Simulation summary

cubic CsTlRuCl₆ (#216)
functional: SevenNet-l3i5 (machine-learned potential)
formation energy: -1.1 eV/atom

tetragonal ScPtCo₂ (#123)
functional: DFT (PBEsol)
remark: doubtful: it relaxed to a cell whose proportions differ from the given one's by over 8%
formation energy: -0.4 eV/atom

tetragonal Zr₅Au₃ (#123)
functional: DFT (PBEsol)
formation energy: -0.5 eV/atom

Hf3ZrSe3Te5 (P3m1)
functional: optPBE-vdW
formation energy: -1.0 eV/atom

tetragonal ordered In₄.₅Ga₀.₅Pb (#123)
functional: DFT (PBEsol)
formation energy: 0.0 eV/atom

tetragonal V₅Ru (#123)
functional: DFT-LDA
remark: doubtful: it includes the strain energy of another functional's geometry
formation energy: -0.2 eV/atom

trigonal SrTlO₆Br (#149)
functional: MACE-MPA-0 (machine-learned potential)
formation energy: -0.8 eV/atom

orthorhombic SnTl₂GeP₄ (#42)
functional: LAK
remark: doubtful: it includes the strain energy of another functional's geometry
formation energy: 0.2 eV/atom